Calculated properties

[WC] LaZn3Al (I4mm): mean density of states in a window of roughly ±0.2 eV centred on E_F = 0.442 states/eV per atom
[DFT-LDA] CuRh2Pt (I4/mmm), on the lattice of IrRh2Pt: mean density of states in a window of roughly ±0.2 eV centred on E_F = 1.150 states/eV per atom, average Fermi velocity = 2.597 10⁵ m/s
[r²SCAN] In6N3PAs2 (P31m, trigonal): volume = 21.1 Å^3/atom
[HSE12s] Y2ScNiCu2Al3 (Amm2, orthorhombic): calculated band gap = 0.00 eV